Simulation summary

Within mBEEF, Cd<sub>3</sub>Mg<sub>2</sub>S<sub>4</sub>Te [R3m, rhombohedral] is found to have an orientationally averaged effective hole mass (harmonic average) of 0.525 m_0. Within PBEsol, Al substituting for Fe (site 1 of 4) in Fe9CoPt2 [P4/mmm] (1 in 18) is found to have a lattice parameter along the a axis of 4.013 Å, a cell length c of 8.989 Å, an average distance from the impurity site to the 14 nearest atoms of 2.663 Å and a ΔV/V (per-atom volumes) of 0.179 %. In<sub>Sn</sub> (9-fold site) in Ga<sub>2</sub>Sn<sub>3</sub>Sr<sub>3</sub> [P2<sub>1</sub>/m, monoclinic] (substituted fraction x = 1/12) was studied in r²SCAN+rVV10, where its energy of substitution equals 0.32 eV. Vac<sub>Mn</sub><sup>0</sup> (site 1 of 4) in Mn<sub>13</sub>Si<sub>3</sub> [Pm-3m, cubic] (32 atoms per supercell) was studied in PBEsol (remark: doubtful), where its average outward displacement of the defect's nearest neighbors equals 0.005 Å and its maximum atomic displacement in the host lattice equals 0.021 Å. Al<sub>3</sub>B<sub>2</sub>N<sub>4</sub>P [Imm2, orthorhombic] was studied in LAK, where its density of states N(E) averaged over approximately E<sub>F</sub> ± 0.4 eV equals 0.083 states/eV per atom. In the lab, CdTe (F-43m) shows a formation enthalpy of -102.6 kJ/mol (298 K). Within r2SCAN, CdTe [Pbca, orthorhombic] is found to have a ΔE<sub>f</sub> of -0.52 eV/atom. Ba<sub>4</sub>InZn<sub>2</sub>(10-11) [R-3m, rhombohedral] (film thickness 4.9 Å) was studied in HSE06, where its theoretical VBM–CBM gap equals 0.00 eV. Within PBEsol, Ga<sub>2</sub>NiPdV<sub>12</sub> [Fm-3, cubic] is found to have a mean atomic volume of 13.0 Å³/atom. Within PBEsol, Ge<sub>Be</sub> in β-BeO (substituted fraction x = 1/16) is found to have an energy of substitution of 6.69 eV. Within HSE06, Fe3Pt2Ni5 [P4/mmm] is found to have a density of states N(E) averaged over approximately E<sub>F</sub> ± 0.4 eV of 0.427 states/eV per atom, a degree of spin polarisation around E<sub>F</sub> of -45.03 % and a largest local magnetic moment (spin contribution) of 3.383 Bohr magnetons. Within r²SCAN+rVV10, Mn substituting for Ti in baddeleyite-type TiO2 [P21/c] (1 in 8) is found to have a total magnetic moment per cell of 3 Bohr magnetons and a largest local magnetic moment (spin contribution) of 2.597 Bohr magnetons. AgGa<sub>8</sub>Mg<sub>2</sub> [P4/mmm, tetragonal] was studied in HSE06, where its density of states N(E) averaged over approximately E<sub>F</sub> ± 0.4 eV equals 0.316 states/eV per atom. CsAuS [Cmcm] was studied in HSE06, where its theoretical VBM–CBM gap equals 2.76 eV. Within TASK, Au<sub>4</sub>Ni(101) [I4/m, tetragonal] (film thickness 10.0 Å) is found to have an E<sub>vac</sub> − E<sub>F</sub> of 4.75 eV. Cu<sub>Au</sub><sup>0</sup> (next to 3 Au) in Au<sub>3</sub>CuLa<sub>2</sub> [Pmm2, orthorhombic] (24 atoms per supercell) was studied in r2SCAN, where its average outward displacement of the defect's nearest neighbors equals -0.154 Å and its maximum atomic displacement in the host lattice equals 0.159 Å. Within SG4, B<sub>i</sub><sup>0</sup> in Ge<sub>3</sub>Ni<sub>6</sub>Pt<sub>2</sub>Si<sub>5</sub> [Pm, monoclinic] (32 atoms per supercell) is found to have a density of states N(E) averaged over approximately E<sub>F</sub> ± 0.4 eV of 0.332 states/eV per atom. AlCo<sub>3</sub>Ga<sub>2</sub>(110) [P4/mmm, tetragonal] (film thickness 8.0 Å) was studied in HSE06, where its E<sub>vac</sub> − E<sub>F</sub> equals 4.76 eV. The (100) surface of Mg2Sn5 [P4/mbm] (5.2 Å film) was studied in HSE06, where its theoretical VBM–CBM gap equals 0.00 eV. Within r²SCAN+D3(BJ), InMg<sub>2</sub>NaSe<sub>4</sub>(100) [I-42m, tetragonal] (film thickness 9.4 Å) is found to have a specific surface energy of 0.75 J/m^2. Within r2SCAN, Hf<sub>3</sub>Ni<sub>2</sub>Ta [Fmm2, orthorhombic] is found to have a ΔE<sub>f</sub> of -0.29 eV/atom. In<sub>Si</sub> (4-fold site) in Ca<sub>2</sub>MgPt<sub>4</sub>Si<sub>3</sub> [P-4m2, tetragonal] (substituted fraction x = 1/12) was studied in r2SCAN, where its density of states N(E) averaged over approximately E<sub>F</sub> ± 0.4 eV equals 0.461 states/eV per atom. Within HSE06, IKO<sub>6</sub>Pt [P312, trigonal] is found to have a theoretical largest eigenvalue gap in the neighborhood of the Fermi level of 3.994 eV and a theoretical HOMO-LUMO energy gap ΔE<sub>HL</sub> of 3.994 eV. Within r²SCAN+SOC, InPt<sub>4</sub> [C2/c, monoclinic] is found to have a density of states N(E) averaged over approximately E<sub>F</sub> ± 0.4 eV of 0.605 states/eV per atom. Sc<sub>Zr</sub> (site 1 of 2) in HfSe<sub>8</sub>TiZr<sub>2</sub> [P3m1, trigonal] (substituted fraction x = 1/8) was studied in rVV10, where its energy of substitution equals -0.07 eV.